With r2SCAN ΔSCF on r2SCAN+rVV10 geometries, we obtain for a Si atom (in C4H11NSi; bonded to N and 2 C, and to O of the surface) of the adsorbed product of the step O-SiMe2(NMe2)* + H → O-SiMe2(NMeCH2)* + H2 (earlier: SiMe2(NMe2)2 binds at O-H and loses NMe2 as HNMe2) on α-cristobalite SiO2(101) with 4.9 Q³ silanols/nm² (coverage 0.61 × 10¹⁴ cm⁻²) (remark: its lab check passed, but had no case like this; the product may have lower forms) a Si 2p3/2 core-level binding energy (CLBE, from the surface's pre-adsorption vacuum level, aligned to one measured peak) of 107.03 eV, an EB(Si 2p3/2) − EB(substrate Si 2p3/2) of -1.62 eV, an initial-state contribution to the substrate-referenced silicon 2p3/2 binding-energy shift of -1.32 eV and a relaxation contribution to the Si 2p3/2 chemical shift with respect to the substrate peak of -0.30 eV. Calculations on the reaction Ru(CO)(NH3)(g) + e⁻ → Ru(CO)⁺(g) + NH3(g) + 2e⁻ with CCSD(T)//ωB97X-D3(BJ) (remark: not checked against measurements) yield a reaction threshold energy from thermochemistry at 0 K of 8.80 eV. Calculations on rock salt Al0.67Sc0.33N with compensating vacancies on 2.08% of the cation sites and compensating vacancies on 2.08% of the N sites (fully relaxed, single Al31Sc16N47 SQS) with HSE06 on r2SCAN+rVV10 geometries (remark: this method missed its lab check) yield a calculated Eg (counting any defect levels) of 2.62 eV. With LAK on r2SCAN geometries, we obtain for an In atom (neighbours O at 2.05, 2.13, 2.13, 2.13 and 2.20 Å; nearest metal In at 3.24 Å; 4.84 Å from the defect) at an O vacancy (charge +1; the missing O was bonded to 3 In and 1 Zn; nearest metals In at 1.8 Å, In at 2.2 Å, Zn at 2.2 Å, In at 2.8 Å and In at 3.6 Å) in In-Zn-O in the amorphous phase (In:Zn at. ratio 2:1) (remark: a learned potential made the glass; it may ionize in a larger cell; this form is never the stable one in HSE06) a l = 0 component of the spin population in the atom's PAW augmentation sphere of 0.003 electrons, a p-electron spin moment of the atom within its PAW sphere of 0.002 electrons and a l = 2 spin population in the atom's PAW augmentation sphere of 0.001 electrons. With r2SCAN+rVV10//rev-vdW-DF2, we obtain for the elementary step CoCl* + H* → Co* + HCl* on CoSi2(111) with Si termination (remark: the same calculation in rev-vdW-DF2 missed its lab check) an activation energy Ea (reference: reactants adsorbed separately) of 1.34 eV. With transition-state theory on ωB97M-V//PBE0-D3(BJ) with Lindemann falloff, we obtain for the gas-phase reaction Al(CH3CH(CH3)O)(N(CH3)2)2 → AlH(CH3CH(CH3)O)(N(CH3)2) + CH3NCH2 (remark: this method missed its lab check on main-group rates) a log₁₀ of the unimolecular rate constant k_uni (s⁻¹) at 300 °C in 100 Pa of N2 of -3.1. With r2SCAN+rVV10//rev-vdW-DF2, we obtain for the reaction CH2C(O)O* + O* → CHC(O)O* + OH* on Ru(10-11) (remark: not checked against measurements) a ΔE_rxn (species adsorbed separately) of 0.73 eV. Calculations on an O atom (neighbours Zn at 1.87 Å (which has 4 O), In at 2.06 Å (5 O), In at 2.13 Å (6 O)) in a-InGaZnO4 (low density, 5.53 g/cc) (pristine, quenched model 2, 1 eV broadening, energies calibrated against the measured ZnO peak) with LAK with a full core hole on r2SCAN geometries (remark: not checked against measurements; a learned potential made the glass) yield an O K-edge absorption cross section at the 1st of 2 peaks of 0.93 Mb and an O K-edge absorption cross section at the 2nd of 2 peaks of 0.71 Mb. With r2SCAN + Boltzmann transport with a constant mean free path, we obtain for V2CAs in P63/mmc (r2SCAN structure) (remark: this method missed its lab check) a Hall carrier concentration nH at 295 K (from the magnitude of the mean RH) of 4.10 ×10²² cm⁻³ and a μH/λ at 295 K (mean free path λ in nm) of 1.33 cm² V⁻¹ s⁻¹. With a collision-limit estimate on ωB97M-V//PBE0-D3(BJ), we obtain for the gas-phase reaction TiMe(NMe2)3 → TiMe(NMe2)2 + NMe2 (remark: not checked against measurements; unsure, as CCSD(T) disagrees) an upper-bound log10 k(p→∞) at 200 °C, with k in s⁻¹ of -15.2, an upper-bound log10 k(p→∞) at 300 °C, with k in s⁻¹ of -8.9 and an upper-bound log10 k(p→∞) at 400 °C, with k in s⁻¹ of -4.5. With DFT-r2SCAN, we obtain for a Ti dopant on an Y site in Al3YN4 in Cm, No. 8 (alloy with an ordered atomic arrangement) an unpaired-spin count for q = +1 of 0.0 and an unpaired-spin count for q = 0 of 1. With r2SCAN+rVV10, we obtain for SF4-adsorbed hydroxylated anatase TiO2 (001) surface, 4.7 terminal OH groups/nm² (coverage 0.78 per nm², reacted: split into SF2 (on O) and 2 × F (on Ti), 2 S-F bonds opened) (remark: not checked against measurements; the real surface's reconstruction is left out; other products may be lower) a reaction energy for chemisorption from the gas, with reaction at the surface (negative = exothermic) of -2.54 eV. Calculations on the gas-phase dissociative ionization e⁻ + Ta(tBu)F4 → Ta(tBu)F3 + F⁺ + 2 e⁻ with r2SCAN-D4//ωB97X-D3(BJ) (remark: not checked against measurements) yield a reaction threshold energy from thermochemistry at 0 K of 23.69 eV. With r2SCAN-D4//ωB97X-D3(BJ), we obtain for the gas-phase oxidative addition Rh(C2H4)(acac) + Si2H6 → Rh(C2H4)(SiH3)2(acac) (acac: acetylacetonate) (remark: the same calculation in ωB97M-V missed its lab check on activation energies) an enthalpy of activation at 298 K (singlet pathway, from separated reactants) of -125.4 kJ/mol. With DFT-PBEsol, we obtain for a vacancy paired with a substitutional Ag dopant in tungsten (W) (at the lowest point of the migration energy curve) (remark: this method missed its lab check) a lowest principal elastic dipole moment (positive sign: defect expands the lattice) of -13.8 eV, an intermediate eigenvalue of the elastic dipole tensor (positive for lattice expansion) of -8.7 eV and a highest principal component of the elastic dipole tensor, P_max (positive for expansion of the host) of -8.7 eV. With ωB97M-V//ωB97X-D3(BJ), we obtain for gaseous Si(allyl)(OMe)2 (name: (allyl)dimethoxosilicon) (remark: not checked against measurements) an adiabatic electron affinity EA_ad (anion undergoes rearrangement) of 1.21 eV.